Task: estimate the dielectric-dependent range-separated hybrid r²SCAN result for carbon occupying one sulfur site in a single layer of 2H-WS2 in vacuum with both in-plane lattice constants expanded by 4% (remark: such values missed their lab check).
Answer: ε(0/−1) − Ev 1.46 eV, Ec − ε(0/−1) 0.45 eV and vacuum-referenced (0/-1) charge transition level -4.71 eV

Task: estimate the HSE06 result for Mo_i in baddeleyite-type hafnium dioxide (total spin moment of 0 μB in the +6 charge state and 1 μB in the +5 charge state) (remark: an unsure charge correction; the host itself traps this carrier about as well).
Answer: ε(+6/+5) − Ev 0.31 eV and Ec − ε(+6/+5) 5.41 eV

Task: estimate the G0W0 from r²SCAN + r²SCAN relaxation energies result for Al_i in β-silicon nitride (space group P63/m) (remark: a lower state may be missing; a charge may not be stable; an unsure finite-size correction; the carriers may be the host's own; the host's gap may be too narrow; a doubtful quasiparticle; not converged with the cell's size; not checked against measurements).
Answer: ε(−3/−4) − Ev 6.27 eV

Task: estimate the DD-r²SCAN result for Mg_Si in 4H-silicon carbide (lowest-energy structure taken separately for each charge) (remark: not checked against measurements).
Answer: ε(0/−1) − Ev 0.91 eV, pressure coefficient of the energy separation from the VBM up to the (0/-1) level 2 meV/GPa and pressure coefficient of the depth of the (0/-1) charge transition level below the conduction band edge 1 meV/GPa

Task: estimate the r²SCAN+rVV10 result for OH on S's site in free-standing monolayer 2H-MoS2 (remark: such values missed their lab check).
Answer: ε(+1/0) − Ev 1.27 eV, Ec − ε(+1/0) 0.50 eV and vacuum-referenced (+1/0) charge transition level -4.89 eV

Q: What does rev-vdW-DF2 give for substitutional defect Sb_W in an unsupported 2H-WSe2 sheet one monolayer thick (remark: such values missed their lab check)?
A: The ε(−1/−2) − Ev is 1.97 eV, the Ec − ε(−1/−2) is -0.37 eV and the vacuum-referenced (-1/-2) charge transition level is -3.34 eV.

Task: estimate the G0W0 from r²SCAN + r²SCAN relaxation energies result for Pb_Zr in ferroelectric orthorhombic zirconium oxide (remark: spin-orbit coupling matters here, and is left out; the host's gap may be too narrow; the carriers probably lie mostly on the host's atoms; not converged with the cell's size; not checked against measurements).
Answer: ε(0/−2) − Ev 2.86 eV

Q: What does HISS give for Sn_Si-V_Si in silicon (Si) (total spin moment of 2 μB in the 0 charge state and 1 μB in the -1 charge state) (remark: it has rearranged away from the named sites; the spin is unsure; this method missed its lab check)?
A: The ε(0/−1) − Ev is 0.93 eV and the Ec − ε(0/−1) is 0.48 eV.